Computed values

tetragonal (P42/nmc) Hf0.5Zr0.5O2 with Ca on 3.12% of the cation sites and compensating vacancies on 1.56% of the O sites (clamped to the polar phase's (001) plane at -3% biaxial strain, in its own lowest orientation, one quasi-random Zr16Hf15CaO63 cell) was studied in r2SCAN+rVV10, where its mean Ca charge state from Bader partitioning, positive for electron loss equals 1.57 e, its mean Hf charge state from Bader partitioning, positive for electron loss equals 2.73 e, its mean Zr charge state from Bader partitioning, positive for electron loss equals 2.69 e and its mean O charge state from Bader partitioning, positive for electron loss equals -1.36 e.
The reaction Si-C + H2 → Si-H + H-C of one molecule with one Si-C bond in H-free amorphous silicon oxycarbide with 9 at.% C (Si₄₂C₁₀O₆₄ model) (at one 1.89 Å bond picked as typical, with the attacked Si bonded to 3 O and 1 C, and the leaving C to 4 Si at angles of 107°, 114° and 117° to the bond) was studied in PBE0-D3(BJ) on r2SCAN+rVV10 geometries (remark: not checked against measurements; the glass is a bond-switching model), where its E(pre-reaction complex) − E(empty glass) − E(free molecule) equals -0.15 eV.
An ordered monolayer of the alkyne C14H26 (R-C≡CH → RCC* + ½ H2, R = dodecyl) on bare (110)-oriented molybdenum surface (4.09 molecules per nm², 2 per cell) was studied in optB88-vdW on rev-vdW-DF2 geometries (remark: not checked against measurements), where its per-molecule reaction energy ΔE_r (from the uncoated surface and gaseous reactant, ΔE_r < 0 favorable) equals -4.52 eV.
Within B2GP-PLYP-D3(BJ)//ωB97X-D3(BJ), the gas-phase dissociative ionization e⁻ + SnMe3(OPh) → SnMe3 + OPh⁺ + 2 e⁻ (remark: not checked against measurements) is found to have a thermochemical reaction threshold ΔE(0 K) of 11.56 eV.
a (110) rs-SrO/rs-BaO SL (2 and 2 cation planes in turn, stress-free, space group Pmmn, pseudocubic axes a ≤ b) was studied in PBEsol (remark: the same calculation in r2SCAN+rVV10 missed its lab check), where its ω_soft (E ∥ a) equals 64 cm^-1, its soft-mode frequency (E ∥ b) equals 64 cm^-1, its wavenumber of the soft transverse optical phonon polarised along c equals 110 cm^-1, its relative contribution of the soft mode to the lattice dielectric constant along a equals 0.30, its soft-mode fraction of the ionic dielectric constant along b equals 0.30 and its fraction of the c-axis ionic permittivity due to the soft mode equals 0.17.
hydrolytic cleavage of the silicon–oxygen bond of the SiO₂ model compound Si(OH)₃-OSi(OH)₃ by H2O in an aqueous medium (no further explicit waters, etchant at 1 mol/L, associative path) was studied in PBE0-D3(BJ)/SMD//B3LYP-D4 (remark: this method missed its lab check; the change with temperature is unreliable), where its log₁₀(k_TST/s⁻¹) per bond (pure H₂O, 80 °C) equals -7.8 and its log₁₀(k_TST/s⁻¹) per bond (pure H₂O, 160 °C) equals -5.0.
the gas-phase electron-impact dissociative ionization BH₂ + e⁻ → H⁺ + BH + 2e⁻ was studied in PBE0-D3(BJ)//ωB97X-D3(BJ) (remark: not checked against measurements), where its thermochemical reaction threshold ΔE(0 K) equals 17.36 eV.
Within r2SCAN+rVV10 with HSE06 band edges + a hydrogenic model with r2SCAN's band mass, a Cd-for-In substitution in As1 In1 (remark: spin-orbit coupling matters here, and is left out; this method missed its lab check) is found to have an ε(0/−) − E_v of 0.02 eV and an E_c − ε(0/−) of 0.40 eV. Experimentally, As1 In1 (F-43m) has a defect level above the valence band of 20 meV, or 0.02 eV (for Cd, acceptor) and a defect level above the valence band of 11 meV, or 0.011 eV (for Cd, acceptor).
Within r2SCAN+rVV10//rev-vdW-DF2, the reaction Co(iPr-dad)2(g) + 2 SiH2Cl2(g) → CoSi2(s) + 2 CH3CH(CH3)NCCHNC(CH3)CH3(g) + 2 H2(g) + 4 HCl(g) (iPr-dad: 1,4-diisopropyl-1,4-diazabutadiene) (remark: this method missed its lab check, putting depositions too far uphill) is found to have an electronic energy of reaction of 6.02 eV, a Δ_rG at 200 °C, p_i = 1 bar for every gas of 1.90 eV, a Δ_rG at 300 °C, p_i = 1 bar for every gas of 1.16 eV and a Δ_rG at 400 °C, p_i = 1 bar for every gas of 0.42 eV.
Within PBE0-D3(BJ)//ωB97X-D3(BJ), the dissociation of gaseous W(CO)₂ into W(CO) and CO (remark: not checked against measurements; a ground state's spin is unsure) is found to have a D_0 of 2.32 eV.
gaseous Mo(iPrCp)2H⁻ (singlet, anion of: hydridobis(isopropylcyclopentadienyl)molybdenum) was studied in ωB97X-D3(BJ), where its Hirshfeld charge on Mo equals 0.28 e, its least positive Hirshfeld charge on one isopropylcyclopentadienyl ligand equals -0.58 e, its most positive Hirshfeld charge on one isopropylcyclopentadienyl ligand equals -0.56 e and its q_Hirshfeld(terminal H on central Mo) equals -0.14 e.
A W-for-Ga substitution in monoclinic Al7 Ga1 N8 (Cm) (an ordered alloy, in the growth that favours it most, with chemical potentials relative to the elements of 0 eV for W and -0.27 eV for Ga) was studied in r2SCAN with HSE06 band edges (remark: not checked against measurements), where its E_f(q = +2, E_F = E_VBM) equals -1.89 eV, its E_f(q = +1, E_F = E_VBM) equals 0.38 eV, its E_f(q = 0, E_F = E_VBM) equals 4.43 eV, its E_f(q = -1, E_F = E_VBM) equals 9.15 eV, its E_f(q = -2, E_F = E_VBM) equals 14.17 eV and its formation energy with the Fermi level at midgap equals 2.99 eV.
Si on In's site next to interstitial H in CuAu-I ordered InGaAs2 (P-4m2) (an ordered alloy, in its lowest form at each charge) was studied in HSE06 (remark: not checked against measurements), where its change in defect formation energy at -1.5% volumetric strain under hydrostatic deformation, charge state 0 equals -77 meV, its change in defect formation energy at +1.5% volumetric strain under hydrostatic deformation, charge state 0 equals 70 meV, its strain-induced shift in formation energy under -2% in-plane biaxial strain on (001), charge state q = 0 equals -94 meV, its strain-induced shift in formation energy under +2% in-plane biaxial strain on (001), charge state q = 0 equals 91 meV, its formation enthalpy change of the defect in charge state 0 with uniaxial loading along the tetragonal-cell [100] direction to -1% strain, preferred orientation equals -28 meV and its formation enthalpy change of the defect in charge state 0 with uniaxial loading along the tetragonal-cell [100] direction to +1% strain, preferred orientation equals 16 meV.
A Ru-for-Al substitution in YAG (Y₃Al₅O₁₂) (Ia3̄d) (on the 16a site with 6 O neighbours at a mean 1.92 Å, in the growth that favours it most, with chemical potentials relative to the elements of 0 eV for Ru and -5.65 eV for Al) was studied in r2SCAN with HSE06 band edges (remark: not checked against measurements), where its E_f(q = +2, E_F = E_VBM) equals -4.19 eV, its E_f(q = +1, E_F = E_VBM) equals -2.21 eV, its E_f(q = 0, E_F = E_VBM) equals 0.98 eV, its E_f(q = -1, E_F = E_VBM) equals 5.40 eV and its formation energy with the Fermi level at midgap equals 0.91 eV.
Within transition-state theory on r2SCAN+rVV10, the reaction [C6H6N]* + MoO2Cl2 → Cl* + [C6H6N]MoO2Cl at a full inhibitor layer of aniline (bound by aniline + OH* → C6H6N* + H2O; 2.7 per nm²), less one molecule per cell, on amorphous TiO2 with 4.1 OH per nm² (1.46 nm² cell, gas at 10 Pa) (remark: not checked against measurements; a higher saddle may lie on the way; an unconfirmed saddle; one patch of a glass that a learned potential made; the separated products may be too high; with estimated vibrations) is found to have a lg(r_net / s⁻¹) per site, competing pathways excluded, T = 250 °C of 4.2, a lg(r_net / s⁻¹) per site, competing pathways excluded, T = 400 °C of 4.1 and a lg(r_net / s⁻¹) per site, competing pathways excluded, T = 550 °C of 3.8.
Within RPA on r2SCAN's orbitals, an extra K atom in amorphous SiOₓ with x = 1.5 (charge +1, mean over cells) (remark: not checked against measurements; the glass is a bond-switching model; from 1 of 2 cells) is found to have a shift relative to r2SCAN in the migration barrier over 10 Å from the lowest site of -0.03 eV.